DFT results

According to PBEsol (partly with r2SCAN force constants) + T-matrix and Boltzmann transport, a substitutional Mo impurity at the C site in 4H-SiC (4H, C(h) site, q = +2, Mo off-site in an interstitial-vacancy-like geometry, no phonon-carrier scattering, isotropic average) (remark: the same calculation in r2SCAN missed its lab check on dopants that give free carriers; the defect's scattering is probably a little low; rough, as it's largely extrapolated to long waves; from a small supercell, whose images affect the defect strongly) has a phononic thermal conductivity at 300 K with 1 × 10²¹ defects per cubic centimetre of 37.9 W/m-K.
According to vdW-DF2, H$_{2}$O adsorbed on the bare (0001) facet of Re (0.95 intact molecules per nm²) has a shortest O-Re bond length between adsorbate and surface of 2.48 Å.
According to ωB97M-V//ωB97X-D3(BJ), the gas-phase ligand exchange Cu(iPr-amd) + Al(CH3)2Cl → CuCl + Al(iPr-amd)(CH3)2 (iPr-amd: N,N'-diisopropylacetamidinate) (remark: not checked against measurements) has a singlet TS enthalpy at 298 K with respect to the isolated reactants (step 2 of 2) of -207.9 kJ mol⁻¹.
According to r²SCAN, an In atom (bonded to 6 O at 2.08 to 2.34 Å) in a-InGaZnO$_{4}$ cooled at a rate of 3 × 10¹² K/s (pristine, quenched model 7) (remark: such values missed their lab check, which had only other elements; a learned potential made the glass) has a ¹¹⁵In nuclear quadrupole coupling constant (C_Q) of -225 MHz and an electric-field-gradient (EFG) asymmetry η of 0.34.
At the ωB97M-V/C-PCM//B3LYP-D4 level, the aqueous cleavage of the Si-N bond of Si(NH2)2-NH in the ring Si(NH2)2NH(SiH2NH)2 (a cluster model of silicon nitride) by HF with H3O⁺ (3 further explicit waters, etchant at 1 mol/L, its parts already together, associative path) (remark: this method missed its lab check; probably overstates the barrier, as another protonated group would leave first; another path, with a much lower barrier, may be taken instead; ωB97M-V's Si-N barriers are far below those from measured etch rates) shows a Gibbs free energy of activation ΔG‡ at 25 °C for the greatest climb from the reactants or any previously reached minimum of 32.2 kJ mol⁻¹ and a log10(k$_{Eyring}$/s⁻¹) per bond at 25 °C with 1 mol/L pre-associated etchant of 7.2.
According to HSE06-D3(BJ)//r2SCAN+rVV10, the reaction SiCl3* + H* → SiCl2* + HCl(g) (elimination from an adsorbed fragment; the group's Cl leaves with the other site's H, and its Si atom bonds to that site) at two bonded surface atoms (Si-SiCl3 and Si-H) on otherwise hydrogen-covered (110) surface of silicon (calculated in a cell of 1.25 square nanometers) (remark: its k-points omit Γ, so the gap may be too wide) has a theoretical initial band gap E$_{g}$ of the thin slab with its surface states of 2.50 eV, a vacuum-referenced highest occupied level of the unreacted slab of -5.88 eV, a vacuum-referenced LUMO level of the slab prior to the reaction of -3.38 eV, a theoretical band gap E$_{g}$ of the thin slab with surface states at the transition-state geometry of 2.26 eV, a theoretical E$_{gap}$ (thin slab, incl. surface states, after reaction, any gas product removed) of 2.38 eV and an energy of the slab's highest occupied state with respect to vacuum after reaction and desorption of any gaseous byproduct of -5.75 eV.
According to r²SCAN, a Ga atom (bonded to 4 O at 1.81 to 1.92 Å) (the highest in coupling of 3 such) in amorphous phase of In-Ga-Zn-O with 1:2:1 cation stoichiometry (pristine, quenched model 2) (remark: such values missed their lab check; a learned potential made the glass) has a gallium-71 quadrupolar coupling C_Q of 18.4 MHz and an electric-field-gradient (EFG) asymmetry η of 0.74.
According to transition-state theory on rev-vdW-DF2 with r2SCAN+rVV10's prefactor, one chlorine atom adsorbed on a graphene sheet (remark: the same calculation in r2SCAN+rVV10 missed its lab check on barriers; only a scale, as the barrier is under 3 kT) has a jump rate per path along the easiest diffusion direction at 25 °C of 5.4e+11 s⁻¹, a jump rate per path along the easiest diffusion direction at 100 °C of 5.8e+11 s⁻¹, a jump rate per path along the easiest diffusion direction at 250 °C of 6.3e+11 s⁻¹ and a jump rate per path along the easiest diffusion direction at 400 °C of 6.7e+11 s⁻¹.